[RPBE on rescaled rev-vdW-DF2 geometries] outward transport of hydrogen atoms at the IrSi (011) facet terminated by silicon, axes b < a < c, the most weakly bound atom of an adsorbed layer of 10.2 H atoms/nm² (8 per cell), with the others left on the surface, from its most stable site up to 2.15 Å deep to that on the surface (remark: not checked against measurements): overall activation energy (no ZPE) = 0.11 eV
[r²SCAN+rVV10] OH-terminated a-InGaZnO4 (rearranged) after substitution of Br for 3.4 OH per nm², in-plane supercell area: 1.16 nm2 (remark: a rebuilt layer, which a real surface needn't reach; from a provisional projection; one patch of a glass that a learned potential made): average ICOHP of the Br-Ga bonds for added Br coordinated to 1 Ga = -6.78 eV, mean bromine–gallium bond order (ICOBI) for added bromine bound to 1 Ga = 0.94
[ωB97M-V/C-PCM//B3LYP-D4] hydrolysis of the Al–O bond in the Al2O3 cluster model Al(OH)F(H2O)-OAl(OH)2(H2O) by H2O in aqueous solution, hydrolysis in pure H₂O, 3 explicit waters in addition to the reactants (remark: this method missed its lab check; the change with temperature is unreliable; the metal has fewer neighbors than in many solids, so may react far more easily than its film; the metal may hold too few waters; ωB97M-V's barriers on metals are below measured ones; forms with a further bridge, which can be much lower, were left out): log10(k_Eyring/s⁻¹) per bond at 80 °C in pure water = 7.3, log10(k_Eyring/s⁻¹) per bond at 160 °C in pure water = 8.3
[RPBE + dilute-defect thermodynamics] PdAl (space group P213), Al vacancy (remark: the same calculation in r2SCAN missed its lab check on diffusion in compounds): effective formation energy at 300 °C in the stoichiometric crystal = 1.58 eV, effective formation energy at 300 °C with 0.2 at.% excess Al = 2.30 eV, effective formation energy at 300 °C with 0.2 at.% excess Pd = 0.86 eV
[transition-state theory on HSE06-D3(BJ)//r²SCAN+rVV10 with a CCSD(T) cluster correction] H-covered Si(001)-2×1, reaction H* + H* → H2(g) (recombinative desorption) at facing atoms of two dimer rows (Si-H and Ge-H), 2.36 nm² simulation cell (remark: r2SCAN+rVV10 missed its lab check on barriers; the path was followed in a higher electronic state): log10(k/s⁻¹) at 400 °C = -6.1, log10(k/s⁻¹) at 600 °C = -1.6, log10(k/s⁻¹) at 800 °C = 1.2, log10(k/s⁻¹) at 1000 °C = 3.1
[r²SCAN with spin–orbit coupling + Boltzmann transport with a constant mean free path] Nb4AlC3 MAX phase, r2SCAN lattice parameters and atomic positions (remark: not checked against measurements): orbital MR (B ⊥ I, Bλ = 100 T nm, three-axis average) = 4.3 %, orbital MR (B ⊥ I, Bλ = 1000 T nm, three-axis average) = 110 %, orbital Δρ_∥/ρ_0 averaged over three axes at Bℓ = 100 T·nm = 0.54 %, orbital Δρ_∥/ρ_0 averaged over three axes at Bℓ = 1000 T·nm = 6.3 %
[PBE0-D3(BJ)//ωB97X-D3(BJ)] gas-phase dissociation TiMe2 → TiMe + CH3 (remark: not checked against measurements): D_0 = 2.60 eV
[transition-state theory on optB88-vdW//r²SCAN+rVV10] amorphous SiO2 with 4.1 OH/nm², reaction O-[C4H12NSi]* + Hf(NEtMe)4 → O-Hf(NEtMe)3* + [C4H12NSi]NEtMe (Hf(NEtMe)4 = tetrakis(ethylmethylamido)hafnium) at a full inhibitor layer of bis(dimethylamino)dimethylsilane (bound by SiMe2(NMe2)2 + H* → SiC4H12N* + C2H7N; 2.1 per nm²), less one molecule per cell,, at a gas pressure of 10 Pa, in a 1.45 nm² simulation cell (remark: not checked against measurements; one patch of a glass that a learned potential made; the reference layer relaxed to a lower form; the slab has a lower form; with estimated vibrations): log10 of the surface reaction rate constant relative to the adsorbed state, k in s⁻¹, T = 250 °C = -6.4
[transition-state theory on ωB97M-V//r²SCAN+rVV10] fluorinated bixbyite In2O3(111), with 3.4 F per nm², ligand transfer F* + SiCl2(CH3)2 → Cl* + SiFCl(CH3)2, which hands Cl to a top In atom (originally bonded to 3 O and 3 F), 1.78 nm² cell (remark: r2SCAN+rVV10 missed its lab check on barriers): log10 of the reaction rate per free site (s⁻¹) from the gas at 1 Torr and 150 °C = -4.1, log10 of the reaction rate per free site (s⁻¹) from the gas at 1 Torr and 250 °C = -3.3, log10 of the reaction rate per free site (s⁻¹) from the gas at 1 Torr and 350 °C = -2.7, log10 k_ads→TS (s⁻¹) at 150 °C, adsorbed state as reactant = 2.2, log10 k_ads→TS (s⁻¹) at 250 °C, adsorbed state as reactant = 4.0, log10 k_ads→TS (s⁻¹) at 350 °C, adsorbed state as reactant = 5.2
[scalar-relativistic LDA] sodium–cobalt neutral-atom pair in isolation, CM-frame energies, classical scattering off the repulsive wall of the lowest electronic state found (remark: not checked against measurements): transport cross section at 100 eV = 2.62 Å², transport cross section at 300 eV = 1.50 Å², transport cross section at 1000 eV = 0.710 Å², transport cross section at 3000 eV = 0.330 Å²
[PBEsol on rescaled r²SCAN geometries] cubic CoSi (space group P213, no. 198), suspended (100)-oriented film, 1.1 nm in thickness,, 20 atomic layers, Co/Si termination on both surfaces, each cut 0.87 Å above the next Co/Si layer, ordered O adlayer on the top surface at 5.2 atoms/nm², T = 300 K, transport along the higher-conductance in-plane <100> direction (remark: not checked against measurements): ballistic conductance normalised to width = 3.65 G₀/nm, G_ballistic/A = 0.258 ×10¹⁵ S/m², area-normalized ballistic conductance relative to bulk = 3.41, electrical conductivity normalized to the bulk value for the same constant relaxation time = 2.32, ratio of majority-spin to total ballistic conductance = 47 %
[transition-state theory on optB88-vdW//r²SCAN+rVV10] amorphous Al2O3 with 7.2 OH/nm², (benzene)(1,3-cyclohexadiene)ruthenium adsorbed, 1.11 nm² periodic slab model (remark: not checked against measurements; includes a surface proton's move; one patch of a glass that a learned potential made; the slab has a lower form): Arrhenius desorption activation energy of the intact molecule at 250 °C = 0.99 eV, decadic logarithm of the molecular desorption rate constant in s⁻¹ at 150 °C = 5.7, decadic logarithm of the molecular desorption rate constant in s⁻¹ at 250 °C = 8.0, decadic logarithm of the molecular desorption rate constant in s⁻¹ at 350 °C = 9.5, decadic logarithm of the molecular desorption rate constant in s⁻¹ at 450 °C = 10.6
[r²SCAN+rVV10] two layers of pseudomorphic Cu on Ru(0001) (remark: the added element's arrangement is assumed): vacuum work function = 4.55 eV
[r2SCAN] non-crystalline In–Ga–Zn oxide with [In]:[Ga]:[Zn] = 2:3:1, O atom (bonded to 2 Ga and 2 Zn; 2.64 Å from the defect) at an O vacancy holding one H (charge -1; as H on metal; the missing O was bonded to 1 In and 2 Ga; nearest metals Ga at 2.0 Å, In at 2.1 Å, Ga at 2.2 Å, Ga at 2.6 Å and Ga at 3.4 Å) (remark: not checked against measurements; a learned potential made the glass; it may ionize in a larger cell; metals trap two of the electrons, and in HSE06 such forms are almost never as stable as charge +1; without the cell's charged background, about 0.2 eV higher per unit of positive charge; with the core hole its sign may differ): O 1s binding energy shift without final-state effects, relative to the O average in the defect-free film = 0.21 eV, change in the atom's initial-state O 1s binding energy on introducing the defect = 0.12 eV
[r2SCAN] wurtzite GaN (space group P63mc), As on N's site, net spin 1 μB at charge +1 and 0 μB at charge 0 (remark: from an extrapolated curve; such barriers missed their lab check, and real ones can be far lower): nonradiative hole capture barrier in the Marcus approximation, charge state 0 before capture = 0.05 eV
[PBE0-D3(BJ)//ωB97X-D3(BJ)] formation of the SiHFI⁺/I⁻ ion pair in electron collisions with free SiHFI2 molecules (remark: not checked against measurements): minimum energy thermochemically required for the reaction at 0 K = 7.99 eV
[r2SCAN] non-crystalline In-Ga oxide of metal composition In:Ga = 1:2, Ga atom (neighbours O at 1.83, 1.90, 2.01, 2.03 and 2.07 Å; nearest metal Ga at 2.98 Å; 2.09 Å from the defect) at an O vacancy (charge +1; the missing O was bonded to 1 In and 3 Ga; nearest metals Ga at 2.1 Å, In at 2.1 Å, Ga at 2.2 Å, Ga at 2.4 Å and Ga at 3.2 Å) (remark: not checked against measurements; a learned potential made the glass; it may ionize in a larger cell; this method's Ga and In couplings were 30 to 70% too small in two measured radicals; the isotropic part lacks core polarization; this form is never the stable one in HSE06): ⁶⁹Ga Fermi-contact hyperfine constant = 149 MHz, smallest-magnitude principal value of the ⁶⁹Ga hyperfine tensor = 144 MHz, intermediate-magnitude principal value of the ⁶⁹Ga hyperfine tensor = 145 MHz, ⁶⁹Ga hyperfine coupling A_zz (largest-magnitude principal value) = 159 MHz
[HISS] As dangling bond (backed by one Al, one Ga and one In) with O in place of the As near the interface of Al2O3 on As-terminated In0.5Ga0.5As(001), 1.1 Å into the In0.5Ga0.5As from its upper (001) interface with Al2O3, arsenic-terminated (interface 1) (remark: one site in one model; shallow levels aren't counted): charge state stable throughout the band gap of In0.5Ga0.5As = 0.00 e
[transition-state theory on r²SCAN+rVV10 (no better than guessing on published processes)] bare W(110) versus amorphous Si3N4 with 4.3 NH2 and 4.3 NH per nm², initial uptake of dichlorobis(cyclopentadienyl)hafnium after the inhibitor (dimethylamino)trimethylsilane (100 Pa; a layer with a one-molecule gap in each cell wherever it stays), precursor partial pressure 10 Pa (remark: this method missed its lab check on sticking probabilities; first steps on ideal surfaces, not a film's selectivity; one patch of a glass that a learned potential made; the limits are for a further step that takes 1 s or no time; the reference surface relaxed to a lower form; the slab has a lower form; this approach missed its lab check on selectivity; uptake on W(110) may be too high): lower limit of the common logarithm of the W(110)-to-Si3N4 uptake-rate ratio at 350 °C = 5.6, upper limit of log10 of the uptake rate on W(110) over that on Si3N4 at 350 °C = 6.7
[optB88-vdW//rev-vdW-DF2] the reaction cyclo[CH(O)CHCHCHCH]* + O* → cyclo[CCHCH(O)CHCH]* + OH* on Mo(321) (remark: not checked against measurements): reaction energy for separately adsorbed reactants and products = 0.70 eV
[RPBE] single Cu adatom on TiN(111), with a full layer of O in the places of the next N, and H on one O in three (remark: the same calculation in r2SCAN+rVV10 missed its lab check on barriers; the adatom is only metastable, as it can react with the surface; an idealized termination): ΔE_hop, easy direction = 0.145 eV
[PBEsol] N-substituted o-HfO2 (Pca2₁, polar) with N on 3.12% of anion sites and compensating vacancies on 1.56% of O sites, single-domain (111)-oriented film, -2% biaxial strain, Hf32O61N2 supercell, axis 1 along the long axis, axis 3 along the polarization referenced to fluorite (remark: not checked against measurements): substrate-clamped piezoelectric constant d33,f in the out-of-plane direction = -2.21 pm/V
[r2SCAN] Cl→Ru substitution (Cl in place of Ru) at the Σ3 (111)[1-10] symmetric tilt GB in CsCl-structure RuAl, energetically preferred site, 0.62 nm² of boundary area per solute atom: distance from the Cl solute to the nearest Ru atom = 2.27 Å, distance from the Cl solute to the nearest Al atom = 2.34 Å, Bader charge of the chlorine solute = -0.96 e, volume of the Voronoi polyhedron around the Cl solute = 15.0 Å³
[PBEsol ΔSCF on r²SCAN+rVV10 geometries] Ir(111) slab with a p(2×2) array of O adatoms in threefold fcc positions (¼ monolayer), surface Ir atom (bonded to O and 9 Ir, and to S of the adsorbate; 1.1 Å below the adsorbate-free surface's top heavy atom; one of 3 alike) beside reacted COS (split into CO (on Ir) and S (on Ir)), adsorption density 0.98 nm⁻² (remark: its lab check passed, but had no case like this; other products may be lower): Ir 4f7/2 XPS peak position on a Fermi-referenced binding-energy scale calibrated with one measured line = 60.97 eV, Ir 4f7/2 binding energy shift relative to the substrate peak = 0.16 eV